Calculated properties

Q: What does HSE06 give for Ag2CdSiS4 (No. 7) (window: 150 450)?
A: The Raman shift of the strongest line from 150 to 450 cm⁻¹ calculated with HSE06 is 247 cm-1, the HSE06 differential Raman cross section per unit volume of the most intense peak between 150 and 450 cm⁻¹ is 325.8 10⁻⁹ per cm and steradian, the total Raman scattering efficiency in the 150–450 cm⁻¹ range (HSE06, LO modes excluded) is 1035.4 10⁻⁹ per cm and steradian, the integrated intensity of the strongest Raman peak between 150 and 450 cm⁻¹ relative to the whole spectrum (HSE06) is 25 % and the ω_max(Γ) in HSE06 without LO-TO splitting is 525 cm-1.